When the reaction SiH4* → SiH3* + H* on Si-terminated TaSi2(10-12) precovered with 3.9 N(CH3)2 per nm² (1.53 nm² cell) is calculated with rev-vdW-DF2 (remark: this method missed its lab check on clean surfaces' barriers; the layer rearranges into a higher form than its reference, and a lower one may exist), the activation barrier from the adsorbed reactant is 0.06 eV, the energy of the transition state relative to the gas-phase reactant is -0.18 eV and the energy of the transition state less that on the clean surface, both relative to the gas is 0.58 eV. When the reaction MoCp(CO)2(NO)* → MoCp(CO)2* + NO* on Mo(321) precovered with 10.8 NH per nm² (supercell area of 1.67 nm²) is calculated with r²SCAN+rVV10//rev-vdW-DF2 (remark: the same calculation in rev-vdW-DF2 missed its lab check on clean surfaces' barriers; the surface itself rearranges; an adsorbed state may be short-lived; it may split as it lands; the barrier may be far too high, as the path may not begin at the reactant's lowest pose; only an estimate, as no saddle converged), the activation barrier from the adsorbed reactant is 0.47 eV. We ran RPBE//rev-vdW-DF2 on the reaction HCOOH* → COOH* + H* on Ru(0001) precovered with 2.9 CH2CHCH2 per nm² (1.02 nm² cell) and found that its activation barrier from the adsorbed reactant is 0.86 eV, its reverse activation barrier from the separately adsorbed products is 1.10 eV and its energy of the transition state less that on the clean surface, both relative to the gas is 0.55 eV. When the reaction CH3N(CH2)CH2* → CH3N(CH)CH2* + H* on Pt(111) is calculated with RPBE//rev-vdW-DF2, the activation barrier from the adsorbed reactant is 0.64 eV. We ran optB88-vdW//rev-vdW-DF2 on the reaction AlH(CH3)2Cl* → AlH(CH3)Cl* + CH3* on Al-terminated Ni2Al3(10-11) (remark: the same calculation in rev-vdW-DF2 missed its lab check) and found that its activation barrier from the adsorbed reactant is 0.38 eV. When the reaction Cu(hfac)(vtms)* → Cu(hfac)* + vtms* on Al-terminated θ-CuAl2(001) precovered with 21.9 Cu per nm² (1.83 nm² cell, hfac: hexafluoroacetylacetonate, vtms: vinyltrimethylsilane, SiC5H12) is calculated with optB88-vdW//rev-vdW-DF2 (remark: the same calculation in rev-vdW-DF2 missed its lab check on clean surfaces' barriers; the surface itself rearranges; the layer rearranges into a lower form than its reference; it may split as it lands; counts from the reactant's rearranged layer; the layer is metastable), the activation barrier from the adsorbed reactant is 0.20 eV. When the elementary step AlHCl* + * → AlCl* + H* on NiAl(100) with Al termination is calculated with rev-vdW-DF2 (remark: this method missed its lab check), the activation barrier from the adsorbed reactant is 0.37 eV. When the reaction OH* → H* + O* on Ru/Si-terminated CsCl-type RuSi(110) precovered with 13.4 O per nm² (supercell area of 0.97 nm²) is calculated with optB88-vdW//rev-vdW-DF2 (remark: the same calculation in rev-vdW-DF2 missed its lab check on clean surfaces' barriers; the surface itself rearranges; the layer rearranges into a lower form than its reference; the layer has a lower arrangement that the search missed; the barrier may be too high, as the path starts above the reactants' lowest state; counts from the reactant's rearranged layer; the top may be too high, as its layer is in a higher form than the reactant's; may include a further rebuilding of the surface), the activation barrier from the adsorbed reactant is 2.04 eV. We ran rev-vdW-DF2 on the dissociation step cyclo[CH2CH2CHCHCH]_ads → CpH_ads + H_ads on the Mo5Si3(110) slab terminated by Si (remark: this method missed its lab check) and found that its activation barrier from the adsorbed reactant is 0.52 eV. We ran RPBE//rev-vdW-DF2 on the step Ir(cyclo-CH2CH2CHCHCH2CHCHCH)(EtCp)* → Ir(EtCp)* + cyclo-CH2CH2CHCHCH2CHCHCH* on Ir(100) (remark: an adsorbate's ring lies on the surface, and has nearly left its metal; DFT didn't follow the whole path) and found that its activation barrier from the adsorbed reactant is 1.24 eV. When Si3H8(ads) → SiH3SiH2(ads) + SiH3(ads) on Si-terminated MoSi2(112) (tetragonal phase) precovered with 8.1×10¹⁴ Cl atoms/cm² (supercell area of 1.24 nm²) is calculated with r²SCAN+rVV10//rev-vdW-DF2 (remark: the same calculation in rev-vdW-DF2 missed its lab check on clean surfaces' barriers; the surface itself rearranges; the layer has a lower arrangement that the search missed; the layer rearranges into a higher form than its reference, and a lower one may exist; may include a further rebuilding of the surface; DFT didn't follow the whole path), the activation barrier from the adsorbed reactant is 2.94 eV. We ran RPBE//rev-vdW-DF2 on the reaction SiH3N(C(CH3)(NCH(CH3)2))(CH(CH3)2)* → iPr-amd* + SiH3* on Co/Si-terminated CoSi2(110) (iPr-amd: N,N'-diisopropylacetamidinate) (remark: a lower, chelated state may have been missed; the path may rise further; it probably has a faster way to split; only an estimate, as no saddle converged; the reactant is unbound in this method, so this means little) and found that its activation barrier from the adsorbed reactant is 0.00 eV. When the reaction Ta(NH3)Cp2* → Ta(NH2)Cp2* + H* on N-terminated ε-TaN(10-11) is calculated with optB88-vdW//rev-vdW-DF2 (remark: the same calculation in rev-vdW-DF2 missed its lab check), the activation barrier from the adsorbed reactant is 0.82 eV. When the reaction SiH3CH3* → CH3* + SiH3* on Si-terminated NbSi2(10-12) precovered with 7.8 CH3 per nm² (supercell area of 1.53 nm²) is calculated with optB88-vdW//rev-vdW-DF2 (remark: the same calculation in rev-vdW-DF2 missed its lab check on clean surfaces' barriers; the surface itself rearranges; the barrier may be far too high, as the path may not begin at the reactant's lowest pose; the layer rearranges into a higher form than its reference, and a lower one may exist; may include a further rebuilding of the surface; only an estimate, as no saddle converged), the activation barrier from the adsorbed reactant is 1.83 eV. When the splitting of an adsorbed C2H4 molecule into 2 CH2 adspecies on Al/Ru-terminated RuAl(110) is calculated with rev-vdW-DF2 (remark: this method missed its lab check), the activation barrier from the adsorbed reactant is 1.24 eV and the energy of the transition state relative to the gas-phase reactant is -0.13 eV. When conversion of the ring species cyclo[CH(SiI2)CHCHCHCH]* to cyclo[CH(SiI)CHCHCHCH]* with release of I* onto Si/Ti-terminated Ti5Si3(0001) is calculated with rev-vdW-DF2 (remark: this method missed its lab check; the surface itself rearranges; the program warned about an electronic state), the activation barrier from the adsorbed reactant is 0.64 eV.